Calculations on the Heusler Ni₂TiGa (111) surface (Fm-3m) (spin-paired calculation) with r2SCAN yield a surface energy per unit area of 2.17 J/m².

With r2SCAN+rVV10, we obtain for the NaBaRhSi (001) surface (P4/nmm) a surface energy per unit area of 0.36 J/m².

With r2SCAN, we obtain for the (023) surface of WMo7N12 (Cm) a surface energy per unit area of 2.40 J/m².

With PBE, we obtain for the (01-15) surface of La3ThN4 (R-3m) a surface energy per unit area of 0.91 J/m².

With r2SCAN, we obtain for the (101) surface of Y2Ag (Pnma) (remark: perhaps lowered by a distortion) a surface energy per unit area of 1.13 J/m².

Calculations on the Ca₃La₈N₉H₂ (010) surface (C2/m) with r2SCAN+rVV10 yield a surface energy per unit area of 0.80 J/m².

With r2SCAN+rVV10, we obtain for the Mg₂PoTe (10-14) surface (R-3m) a surface energy per unit area of 0.37 J/m².

With PBE, we obtain for the Ac₂Ir₅B₄ (010) surface (Fmmm) a surface energy per unit area of 1.41 J/m².

Calculations on the (101) surface of SrNiSn3 (I4mm) (no spin) with PBE yield a surface energy per unit area of 0.69 J/m².

With PBE, we obtain for the rock-salt SnAs (111) surface a surface energy per unit area of 0.32 J/m².

Calculations on the (110) surface of D023-ZrGa3 (I4/mmm) with r2SCAN yield a surface energy per unit area of 1.30 J/m².

With r2SCAN+rVV10, we obtain for the (001) surface of LiBaPt (P4/nmm) a surface energy per unit area of 0.48 J/m².

Calculations on the CaLaSi (11-23) surface (P6₃/mmc) with r2SCAN yield a surface energy per unit area of 0.62 J/m².

Calculations on the (10-12) surface of RhB (P63/mmc) with r2SCAN yield a surface energy per unit area of 1.97 J/m².

Calculations on the Pt₅GaP (113) surface (P4/mmm) with r2SCAN yield a surface energy per unit area of 1.53 J/m².

With r2SCAN, we obtain for the (311) surface of AgTe (Fm-3m) a surface energy per unit area of 0.30 J/m².

Calculations on the CaLa₃AlSi₅ (001) surface (Amm2) with r2SCAN yield a surface energy per unit area of 0.64 J/m².

With r2SCAN, we obtain for the BaPtCd (001) surface (P4/nmm) a surface energy per unit area of 0.34 J/m².

Calculations on the LiLa₂Rh₃ (0001) surface (R-3m) with r2SCAN yield a surface energy per unit area of 1.07 J/m².

Calculations on the Zr₂AlN MAX phase (10-12) surface with r2SCAN+rVV10 yield a surface energy per unit area of 2.17 J/m².

With r2SCAN, we obtain for the (11-22) surface of Ta6C2N (P-31m) a surface energy per unit area of 3.15 J/m².

Calculations on the BaOs₂AsP (001) surface (P4/mmm) (different surface termination) with r2SCAN yield a surface energy per unit area of 0.89 J/m².

Calculations on the (111) surface of ThAu (Cmcm) with r2SCAN (remark: perhaps lowered by a distortion) yield a surface energy per unit area of 1.05 J/m².

With PBE, we obtain for the L21 ThAu₂In (331) surface a surface energy per unit area of 0.97 J/m².

With r2SCAN+rVV10, we obtain for the Th₂SnSi₃ (001) surface (Imm2) a surface energy per unit area of 0.71 J/m².

Calculations on the Pb₂SCl₂ (0001) surface (P-3m1) with r2SCAN+rVV10 yield a surface energy per unit area of 0.11 J/m².

Calculations on the Ca₂Th₅Si₁₂ (0001) surface (P6/mmm) with r2SCAN+rVV10 yield a surface energy per unit area of 0.42 J/m².

Calculations on the WIr₃ (111) surface (Pm-3m) with PBE yield a surface energy per unit area of 2.28 J/m².

With PBE, we obtain for the BaIr₂Sn₂ (001) surface (I4/mmm) a surface energy per unit area of 0.61 J/m².

Calculations on the ReSiB₂P₃ (10-11) surface (P6₃mc) with r2SCAN (remark: may be polar) yield a surface energy per unit area of 2.15 J/m².

Calculations on the BaAg₅ (10-10) surface (P6/mmm) with PBE yield a surface energy per unit area of 0.59 J/m².

With r2SCAN+rVV10, we obtain for the Ba₂As (110) surface (I4/mmm) (different surface termination) a surface energy per unit area of 0.60 J/m².